- the gas-phase ion-pair formation e⁻ + SiMe2 → SiMe⁺ + CH3⁻ + e⁻: PBE0-D3(BJ)//ωB97X-D3(BJ) (remark: not checked against measurements) 0 K thermochemical limit for the reaction 10.23 eV